Computed values

compound  case  method  remark  average phonon-defect scattering rate at 2 THz due to the mass difference only [ns⁻¹]  average phonon-defect scattering rate at 3 THz due to the mass difference only [ns⁻¹]  average phonon-defect scattering rate at 4 THz due to the mass difference only [ns⁻¹]  average phonon-defect scattering rate at 6 THz due to the mass difference only [ns⁻¹]  average phonon-defect scattering rate at 8 THz due to the mass difference only [ns⁻¹]  average phonon-defect scattering rate at 12 THz due to the mass difference only [ns⁻¹]
4H-carborundum  Co on the C site (Co$_{\mathrm{C}}$), 4H polytype, quasi-cubic (k) C site, charge +1, Co relaxed off the site, like an interstitial beside a vacancy, no free-carrier scattering, 1e20 defects/cm³  PBEsol (partly with r2SCAN force constants) + T-matrix and Boltzmann transport  the same calculation in r2SCAN missed its lab check on dopants that give free carriers; from a small supercell, whose images affect the defect strongly; rough, as a distortion around the defect is nearly unstable  0.26  1.6  7.0  100  93  50